DFT results

| Formula | Space group | System | Method | Remark | Result |
|---|---|---|---|---|---|
| SiF4 adsorbed on fluorinated anatase TiO2(101), with 5.2 terminal F and 5.2 bridging F per nm² | - | coverage 0.86 per nm², intact | r2SCAN+rVV10 | - | net Bader charge on the adsorbate 0.00 e; vacuum level shift on adsorption -0.01 eV |
| hydroxylated (0001) surface of wurtzite ZnO with 5.6 bridging OH groups per nm² | - | Cl atom (in ClHOSn; bonded to Sn) of the adsorbed product of the step O-SnCl3* + H2O → O-SnCl2(OH)* + HCl (earlier: SnCl4 binds at O-H and loses Cl as HCl), surface coverage 0.92 nm⁻² | r2SCAN ΔSCF on r2SCAN+rVV10 geometries | not checked against measurements; the slab has an unscreened polarization field; the product may have lower forms | initial-state part of the Cl 2p3/2 shift (relative to Cl bonded to Sn in gaseous SnCl4) -2.92 eV |
| InP(111)A-2×2, otherwise clean | - | reaction AsH2C(CH3)3(g) + CH3* → AsHC(CH3)3* + CH4(g) (exchange with a surface group; the molecule's H atom bonds to the surface group's C atom, and the rest of the molecule stays on the surface) at a surface In atom, H adsorbed on a neighbouring P atom, 1.80 nm² slab cell | transition-state theory on ωB97M-V//r2SCAN+rVV10 | not checked against measurements | log10 of the rate constant of crossing the barrier in s⁻¹ (from the adsorbed state, 400 °C) 4.0; log10 of the rate constant of crossing the barrier in s⁻¹ (from the adsorbed state, 550 °C) 5.5; log10 of the rate constant of crossing the barrier in s⁻¹ (from the adsorbed state, 700 °C) 6.5 |
| reaction Ir(EtCp)(chd)* → Ir(cyclo[C(CHCH3)CHCHCHCH])(chd)* + H* on Ir(211) precovered with 5.5 H per nm² | - | 1.82 nm² cell, chd: 1,3-cyclohexadiene | RPBE//rev-vdW-DF2 | - | energy of the transition state relative to the gas-phase reactant 0.58 eV |
| a-SiO_x with x = 1.75 (simulation cell: Si₄₀O₇₀) | - | one He atom, most favorable site in one cell, center to nearest glass atom 3.12 Å before insertion, shortest contact after insertion 3.12 Å for He–O | PBE0-D3(BJ) on r2SCAN+rVV10 geometries | not checked against measurements; the glass is a bond-switching model; a structure isn't fully relaxed | solution energy (from the free gas, negative if bound) -0.06 eV |
| a single Sn adatom on Mo(100) | - | - | RPBE | the same calculation in r2SCAN+rVV10 missed its lab check on metal adatoms | adsorption energy from the free atom (negative if bound) -4.476 eV |
| (101) surface of α-cristobalite SiO₂ bearing 2.4 trimethylsiloxy and 2.4 OH groups per square nanometer | - | O atom (in a molecule with no bond to the surface; bonded to S; one of 2 alike) of intact adsorbed MeSO3H, surface coverage 0.61 nm⁻² | PBEsol ΔSCF on r2SCAN+rVV10 geometries | not checked against measurements; one of several forms of this termination | core-level O 1s binding-energy shift (relative to O bonded to S in gaseous MeSO3H) -1.26 eV |
| Si vacancy near the Si₃N₄/Si(001) interface | - | Si side of interface 1, depth 2.5 Å, site with 4 Si neighbors, EF = E_VBM of Si, Si reference | hybrid DFT (HSE06) | one site in one model; includes a wider rearrangement of the stack; the carrier is trapped on other atoms nearby; its rebonding leaves an atom further out short of a bond; not converged with the cell's size; not checked against measurements | formation energy (charge +1) 2.64 eV; formation energy (charge -1) 3.71 eV |
| zinc-blende CdTe | F-43m | B migration by the interstitial mechanism, path: the lowest for long-range travel, charge +3 | DD-r2SCAN | not checked against measurements | lowest principal value of the saddle's elastic dipole less the ground state's orientation average (positive if it expands the crystal) -7.7 eV; middle principal value of the saddle's elastic dipole less the ground state's orientation average (positive if it expands the crystal) -6.1 eV; highest principal value of the saddle's elastic dipole less the ground state's orientation average (positive if it expands the crystal) -2.0 eV |
| atomic Cl adsorbed on Si-terminated CoSi2(111) precovered with 0.7 iPr-dad per nm² | - | 1.49 nm² cell, iPr-dad: 1,4-diisopropyl-1,4-diazabutadiene | rev-vdW-DF2 | this method missed its lab check on clean surfaces | adsorption energy (negative if bound) -3.29 eV |
| rutile tin dioxide | - | pair made of Sn-site Al and Sn-site Al (Al_Sn–Al_Sn), charge -1, spin 1/2, about Cs symmetry, nucleus: Al with 6 O at 1.87 to 2.16 Å, part of the defect, 2.16 Å from the atom with the most spin | DD-PBE0 on HSE06 geometries | the isotropic part lacks core polarization | isotropic ²⁷Al hyperfine coupling a -10.8 MHz; axial ²⁷Al hyperfine coupling b (A∥ = a + 2b) 0.89 MHz |
| reaction SiH3CH3* → CH3* + SiH3* on Si-terminated tetragonal MoSi2(112) precovered with 6.5 CH3 per nm² | - | A = 1.24 nm² | optB88-vdW//rev-vdW-DF2 | the same calculation in rev-vdW-DF2 missed its lab check on clean surfaces' barriers; the surface itself rearranges; the layer rearranges into a higher form than its reference, and a lower one may exist; the layer has a lower arrangement that the search missed; the barrier may be far too high, as the path may not begin at the reactant's lowest pose; counts from the reactant's rearranged layer; the top may be too high, as its layer is in a higher form than the reactant's; may include a further rebuilding of the surface | reverse activation barrier from the separately adsorbed products 2.35 eV |
| amorphous Ga-Zn oxide (Ga:Zn = 2:1) | - | Ga atom (bonded to 4 O; 3.09 Å from the defect) at an O vacancy (charge +2; the missing O was bonded to 3 Ga; nearest metals Ga at 2.3 Å, Ga at 2.4 Å, Ga at 2.7 Å, Zn at 2.9 Å and Ga at 3.1 Å) | DFT (r2SCAN) | not checked against measurements; a learned potential made the glass; includes a lasting rearrangement of the glass; without the cell's charged background, about 0.2 eV higher per unit of positive charge; with the core hole its sign may differ | initial-state Ga 1s binding-energy shift (relative to its element's mean in the defect-free film) -0.23 eV; initial-state Ga 1s binding-energy shift (relative to the same atom without the defect) 0.19 eV |
| (0001) face of bare ruthenium | - | ordered monolayer of the carboxylic acid C8H8O2 (R-COOH → RCOO* + ½ H2, R = benzyl), surface density 3.97 molecules per nm², 2 in each cell | rev-vdW-DF2 | this kind of calculation missed its lab check; such changes were mostly too negative | change in work function on coating -1.35 eV |
| aqueous cleavage of the Si-O bond of Si(OH)3-OAl(OH)3⁻ (a cluster model of a silicate of Al) by HF with H3O⁺ | - | 3 additional explicit water molecules, 1 M preassociated etchant, associative pathway | ωB97M-V/C-PCM//B3LYP-D4 | this method missed its lab check; the metal has fewer neighbors than in many solids, so may react far more easily than its film; the metal may hold too few waters; forms with a further bridge, which can be much lower, were left out | log10 of the Eyring rate per bond in s⁻¹ (25 °C, 1 mol/L of preassociated etchant) 2.5 |
| Mg-doped AlAs (F-43m, 6.25% of Al sites substituted, 1.4×10²¹ cm⁻³) | - | neutral dopants in a periodic supercell, undoped r2SCAN lattice parameters, without SOC | TASK on r2SCAN geometries | the same calculation in HSE06 missed its lab check | computed change in the band gap (undoped host with as many holes in jellium) 0.056 eV; optical effective mass (undoped host with as many holes in jellium) 0.579 m_e; unscreened plasma energy (undoped host with as many holes in jellium) 1.80 eV |
| monoclinic hafnia | - | pair made of the H interstitial and Hf-site In (Hᵢ–In_Hf), charge -1, spin 1/2, about C1 symmetry, nucleus: O with 4 Hf at 2.12 to 2.28 Å, 2.14 Å from the atom with the most spin | hybrid DFT (HSE06) | this charge is never the stable one | isotropic ¹⁷O hyperfine coupling a -2.90 MHz; axial ¹⁷O hyperfine coupling b (A∥ = a + 2b) -6.97 MHz; net spin on the atom (in its Voronoi cell) 0.087 electrons; net p spin on the atom (in its PAW sphere) 0.020 electrons |
| N-terminated ε-TaN(10-11) with Zr in place of one N atom 4.8 Å below the surface | - | relaxed Zr position: off-site | r2SCAN+rVV10 on rescaled rev-vdW-DF2 geometries | the same calculation in rev-vdW-DF2 missed its lab check on pure metals; metastable, as a structure with a displaced host atom lies over 1 eV lower | substitution energy (Zr taken from solid Zr, N returned to gaseous NH3 minus 3/2 H2) 11.24 eV |
| hydroxylated α-Al₂O₃(1-102) surface, 4.1 terminal OH groups and 4.1 bridging OH groups per nm² | - | ordered monolayer of the aminosilane C14H16F17NSi (O-H* + R-SiMe2(NMe2) → O-SiMe2R* + HNMe2, R = 1H,1H,2H,2H-perfluorodecyl), surface density 2.05 molecules per nm², 1 in each cell | rev-vdW-DF2 | this kind of calculation missed its lab check; such tilts were far too large | tilt of the tails from the surface normal 55 degrees |
| isolated tantalum adatom on the (110) surface of tungsten subjected to 3% tensile biaxial strain | - | - | r2SCAN+rVV10 | not checked against measurements | hopping diffusion barrier in the easiest direction 0.798 eV |
| Al₃Hf | I4/mmm | free-standing [110] NW (diameter 0.48 nm), D0₂₂ structure, 6 atoms per repeat, Al₄Hf₂ | RPBE on rescaled r2SCAN geometries | partly reconstructed from the ideal cut | density of states at the Fermi level 0.463 states/(eV atom) |
| wurtzite aluminum nitride | - | pair made of N-site S and Al-site Li (S_N–Li_Al), charge +2, spin 3/2, about C3v symmetry, nucleus: N with 4 Al at 1.85 to 1.90 Å, 2.95 Å from the atom with the most spin, mean of 6 alike | hybrid DFT (HSE06) | the ground state is unsure | isotropic ¹⁴N hyperfine coupling a 0.32 MHz; axial ¹⁴N hyperfine coupling b (A∥ = a + 2b) 0.41 MHz; quadrupole coupling eQVzz/h of ¹⁴N -0.08 MHz; net spin on the atom (in its Voronoi cell) 0.019 electrons; net s spin on the atom (in its PAW sphere) 0.001 electrons; net p spin on the atom (in its PAW sphere) 0.015 electrons |
| HZO | Cmmm | Zr-site Ca (Ca_Zr) | DFT (r2SCAN) | - | distance from the Ca atom to its nearest neighbour, O (charge -1) 2.23 Å; displacement of the Ca atom from the lattice site (charge -1) 0.08 Å |
| silicon-I | - | pair made of a Zn substitutional and a Pt substitutional (Zn_Si–Pt_Si), most favourable atomic arrangement for each defect charge | DFT (r2SCAN) | - | lowest principal value of the elastic dipole (positive if it expands the crystal) (charge -1, Fermi level at the valence band top) -4.8 eV; middle principal value of the elastic dipole (positive if it expands the crystal) (charge -1, Fermi level at the valence band top) -1.7 eV; highest principal value of the elastic dipole (positive if it expands the crystal) (charge -1, Fermi level at the valence band top) 6.1 eV |
| amorphous InGaO_x (In/Ga = 3/1) | - | O atom (bonded to 3 In; 3.31 Å from the defect) at interstitial H (charge -1; as a hydroxyl; nearest metals In at 2.5 Å, In at 2.5 Å, In at 2.6 Å, In at 2.8 Å and In at 3.2 Å) | DFT (r2SCAN) | not checked against measurements; a learned potential made the glass; metals trap two of the electrons, and in HSE06 such forms are almost never as stable as charge +1; includes a lasting rearrangement of the glass; without the cell's charged background, about 0.2 eV higher per unit of positive charge; with the core hole its sign may differ | initial-state O 1s binding-energy shift (relative to its element's mean in the defect-free film) -0.10 eV; initial-state O 1s binding-energy shift (relative to the same atom without the defect) -0.12 eV |
| transition state for the gas-phase protolysis reaction TiI₄ + PH₃ → Ti(PH₂)I₃ + HI | - | reaction path with spin multiplicity 1 | ωB97X-D3(BJ) | - | Ti-I distance (breaking bond) 2.85 Å; Ti-I Mayer bond order (breaking bond) 0.58; H-P distance (breaking bond) 1.93 Å; H-P Mayer bond order (breaking bond) 0.25; Ti-P distance (forming bond) 2.49 Å; Ti-P Mayer bond order (forming bond) 0.93 |
| Ru2Al3 | I4/mmm | free-standing 1.21 nm diameter [110] nanowire, 37 atoms per repeat, as Al22Ru15 | RPBE on rescaled r2SCAN geometries | this method missed its lab check on elements' work functions | work function 4.12 eV |
| C₂H₄(ads) on Rh(100) | - | A = 1.16 nm² | RPBE//rev-vdW-DF2 | - | mean adsorption energy per adsorbate (negative if bound) (6.0 per nm²) -0.18 eV; mean adsorption energy per adsorbate (negative if bound) (6.9 per nm²) 0.10 eV |
| SnS-type SnSiSe₂ monolayer, SiSe side up and SnSe side down | - | geometry optimization started from a polar phase | DFT-LDA | not checked against measurements; another form is lower than the polar one | valence band maximum relative to the vacuum above -4.766 eV; conduction band minimum relative to the vacuum above -4.262 eV |
| amorphous InGaO_x (In/Ga = 1/1) | - | Ga atom (bonded to 5 O at 1.85 to 2.10 Å), pristine structure from quench run 7 | DFT (r2SCAN) | such values missed their lab check; a learned potential made the glass | quadrupole coupling C_Q of ⁷¹Ga -17.9 MHz; field-gradient asymmetry η 0.88 |
| bare InAs film surface, (110) orientation | - | reaction WF6 → WF5* + F* (dissociative adsorption), surface supercell of 1.57 nm² | r2SCAN+rVV10 | - | Bader charge of the reacting In atom at the transition state 1.13 e; Bader charge of the reacting As atom at the transition state -0.68 e; Bader charge of the reacting W atom at the transition state 2.98 e; Bader charge of the reacting F atom at the transition state -0.75 e |
| hafnium carbide | Fm-3m | Li impurity, chemical-potential range limited by precipitation of the pure elements or by vacancies forming spontaneously, without other compounds as competing phases | optB86b-vdW on r2SCAN geometries | not checked against measurements | equilibrium activation energy of diffusion as an interstitial, from its most stable site (Hf-rich) 1.58 eV; equilibrium activation energy of diffusion as an interstitial, from its most stable site (C-rich) 1.58 eV |